Computed values

At the HSE level, the (010) surface of AgGeSiP3 in Cm (5.6 Å film) shows a density of states within about 0.2 eV of the Fermi level of 0.250 states/eV per atom. At the HSE level, a (11-20) slab of InCuS2 in R3m (3.9 Å film) shows an ionization potential of 6.1 eV. Measurements on InCuS2 (I-42d) find an ionisation energy of 5.05 eV. At the GGA-PBEsol level, a sheet of Mn2CoO6 (remark: doubtful) shows an electron affinity of 7.4 eV. At the HSE level, Fe at the In position (Fe(In)) (next to 4 Bi and 2 Te) in BiIn3Te2 in I4/mmm (1 in 15) shows a net spin moment of the cell of 3.519 μB and a largest spin moment on one atom of 3.453 μB.